{"formula": "La6BiSb3Te2", "sg": "P-1", "case": "Ba replacing La (next to 1 Bi, 3 Sb and 2 Te), 1 out of 18", "xc": "WC", "DOS near EF (about ±0.4 eV) [states/eV per atom]": 0.368}
{"formula": "Ti7Cu3Al4", "sg": "P4mm", "case": "Nb substituting for Ti (site 3 of 7), 7.14% Nb", "xc": "r2SCAN", "DOS near EF (about ±0.4 eV) [states/eV per atom]": 0.874}